* CsTl2SbTe4 (space group I-42m, No. 121): r2SCAN+rVV10 bulk modulus K 16 GPa